Computed values

[r2SCAN meta-GGA] Ga3BP3Sb (Amm2): calculated E_gap = 1.12 eV